Computed values

compound & system & method & remark & result \\
\hline
adsorbed CH2OH on ε-TaN(10-11) (N termination) & - & rev-vdW-DF2 & - & net Bader charge on the adsorbate -0.46 e; work function change on adsorption (one adsorbate per 1.12 nm²) -0.32 eV; highest harmonic wavenumber of the adsorbate 3438 cm-1 \\
BC adsorbed on Ir(211) & - & rev-vdW-DF2 & - & net Bader charge on the adsorbate -0.14 e; work function change on adsorption (one adsorbate per 1.09 nm²) 0.06 eV; highest harmonic wavenumber of the adsorbate 1081 cm-1 \\
SiF adsorbed on Co/Si-terminated CoSi(100) & - & rev-vdW-DF2 & - & net Bader charge on the adsorbate 0.22 e; work function change on adsorption (one adsorbate per 1.17 nm²) 0.20 eV; highest harmonic wavenumber of the adsorbate 853 cm-1 \\
HCOO(ads) on F-precovered Mo(110) with an F areal density of 7.1 × 10^14 cm⁻² & A = 1.12 nm² & rev-vdW-DF2 & the layer rearranges into a higher form than its reference, and a lower one may exist & net Bader charge on the adsorbate -1.10 e; work function change on adsorption -0.32 eV; highest harmonic wavenumber of the adsorbate 3030 cm-1 \\